The etch step F2(g) → F (on a further Ge and a further Ge) + F (on the site's neighbour Ge), with the surface's Ge-Ge parted (the first reaction of F2 near the Ge-Ge back bond of (*Ge)2(*GeF)GeF) on Ge(100)-(2×1), with one F on each dimer atom (1.28 nm² cell) was studied in RPBE//r2SCAN+rVV10 (remark: not checked against measurements), where its reactant adsorption energy (negative if bound) equals 0.18 eV and its product energy relative to the separated reactants equals -4.05 eV.

Within rev-vdW-DF2//r2SCAN+rVV10, the etch step (*O)SiF3 + CH3F(g) → *OCH3 + SiF4(g) (CH3F breaking the last Si-O back bond; once the site has reacted with 1 HF) on hydroxylated α-quartz SiO2(0001) (9.7 geminal silanols/nm²) (cell area 1.44 nm²) (remark: not checked against measurements) is found to have a reactant adsorption energy (negative if bound) of -0.37 eV and a ΔEr for the most favorable site identified (isolated reactants → isolated products) of 0.07 eV.

The reaction AlMe3 → AlMe2* + Me* (dissociative adsorption) on bare β-Si3N4(0001) (1.50 nm² cell) was studied in RPBE//r2SCAN+rVV10 (remark: not checked against measurements), where its reactant adsorption energy (negative if bound) equals -1.40 eV.

Within HSE06-D3(BJ)//r2SCAN+rVV10 with a CCSD(T) cluster correction, the etch step H2O2(g) → H2O (near the surface, with no covalent bond to it) + O (on the site's own Si and its neighbour Si), with the surface's Si-Si (the named bond) parted (the first reaction of H2O2 near the Si-Si chain bond of (*Si)(*SiH)2SiF) on hydrogen-terminated silicon (110) with one Si-H bond per top-layer atom (cell area 1.25 nm²) (remark: not checked against measurements) is found to have a reactant adsorption energy (negative if bound) of -0.25 eV and a product energy relative to the separated reactants of -5.26 eV.

The etch step (*Ge)2(*SiH)Ge• + CF4(g) → (*Ge)2(*SiH)GeF + CF3(g) (the dangling bond taking F from CF4) on H/Si0.5Ge0.5(100)-(2×1) at a coverage of one H on each dimer atom (cell area 1.22 nm²) was studied in rev-vdW-DF2//r2SCAN+rVV10 (remark: not checked against measurements; one random arrangement of the alloy), where its reactant adsorption energy (negative if bound) equals -0.16 eV, its ΔE_rxn with reactants and products at infinite separation equals 0.70 eV, its relative energy of the adsorbed product state (separated reactants = 0) equals 0.52 eV and its energy required to desorb the volatile reaction product equals 0.18 eV.